DFT results

Compound & System & Method & Remark & (+1/0) charge transition level above the VBM of GaAs [eV] & EC − Et (+1/0, GaAs) [eV] & (+1/0) charge transition level above the VBM of amorphous HfO2 [eV] & (+1/0) charge transition level below the CBM of amorphous HfO2 [eV] & (0/-1) charge transition level above the VBM of GaAs [eV] & EC − Et (0/-1, GaAs) [eV] \\
\hline
interstitial H close to the interface of HfO2 on the Ga-terminated (001) surface of GaAs & 0.1 Å into the GaAs from interface 2, the lower cation-terminated (001) face of GaAs against HfO2, bonded to 1 O at charge +1, bonded to 1 Ga + 1 Hf at charge -1 & HSE & one site in one model; a metastable level; the H stays a proton, with its electrons on the stack's own atoms; this method missed its lab check & 1.18 & 0.07 & 3.38 & 2.17 & 0.90 & 0.34 \\